When a-HfO2–Al2O3–ZrO2 (46.3 mol% HfO2, 22 mol% Al2O3, 31.7 mol% ZrO2) is calculated with r²SCAN with HSE06's shift (remark: a learned potential made the glass), the theoretical Tauc-plot optical bandgap is 5.364 eV and the index of refraction (n) for 633 nm light is 1.992.

We ran r²SCAN+rVV10 on a-SnO2-In2O3-ZnO (molar ratio 81.5:8.7:9.8) (remark: a learned potential made the glass; this method failed its lab check; its conductivities tend to be low) and found that its 100 K thermal conductivity by the Allen-Feldman (AF) method is 0.440 W m-1 K-1, its 150 K thermal conductivity by the Allen-Feldman (AF) method is 0.590 W m-1 K-1, its 200 K thermal conductivity by the Allen-Feldman (AF) method is 0.694 W m-1 K-1, its 250 K thermal conductivity by the Allen-Feldman (AF) method is 0.767 W m-1 K-1, its 400 K thermal conductivity by the Allen-Feldman (AF) method is 0.881 W m-1 K-1 and its 500 K thermal conductivity by the Allen-Feldman (AF) method is 0.916 W m-1 K-1.

We ran r²SCAN+rVV10 on a-In14Te86 (at.%) (remark: a learned potential made the glass; this method failed its lab check; its conductivities tend to be low) and found that its 100 K thermal conductivity by the Allen-Feldman (AF) method is 0.132 W m-1 K-1, its 150 K thermal conductivity by the Allen-Feldman (AF) method is 0.137 W m-1 K-1, its 200 K thermal conductivity by the Allen-Feldman (AF) method is 0.139 W m-1 K-1, its 250 K thermal conductivity by the Allen-Feldman (AF) method is 0.139 W m-1 K-1, its 400 K thermal conductivity by the Allen-Feldman (AF) method is 0.140 W m-1 K-1 and its 500 K thermal conductivity by the Allen-Feldman (AF) method is 0.141 W m-1 K-1.

We ran r²SCAN+rVV10 on a-TiO2–La2O3 (79.5 mol% TiO2, 20.5 mol% La2O3) (remark: a learned potential made the glass) and found that its density is 4.90 g cm⁻³.

We ran r²SCAN+rVV10 on amorphous Ta63Si37 oxide (remark: a learned potential made the glass) and found that its density is 5.734 g cm⁻³, its E-modulus is 80.330 GPa, its mean cationic coordination number ⟨CN⟩ is 4.910, its bond length averaged over all bonds is 1.843 Å and its formation energy E_f is -2.998 eV per atom.

We ran r²SCAN+rVV10 on a-Ta2O5–La2O3 (88 mol% Ta2O5, 12 mol% La2O3) (remark: a learned potential made the glass) and found that its harmonic phonon specific heat at 500 K is 0.348 J/(g K) and its harmonic phonon specific heat at 600 K is 0.360 J/(g K).

We ran r²SCAN+rVV10 on a-HfO2–Al2O3–ZrO2–TiO2 (51.7 mol% HfO2, 14.9 mol% Al2O3, 25.3 mol% ZrO2, 8 mol% TiO2) (remark: a learned potential made the glass) and found that its harmonic phonon specific heat at 100 K is 0.139 J/(g K), its harmonic phonon specific heat at 150 K is 0.218 J/(g K), its harmonic phonon specific heat at 200 K is 0.283 J/(g K), its harmonic phonon specific heat at 250 K is 0.333 J/(g K), its harmonic phonon specific heat at room temperature is 0.370 J/(g K) and its harmonic phonon specific heat at 400 K is 0.418 J/(g K).

We ran r²SCAN+rVV10 on a-SiO2–Al2O3 (70.1 mol% SiO2, 29.9 mol% Al2O3) (remark: a learned potential made the glass; this method failed its lab check; its conductivities tend to be low) and found that its Allen-Feldman thermal conductivity at room temperature is 0.997 W m-1 K-1 and its thermal diffusivity coefficient at room temperature is 0.508 mm²/s.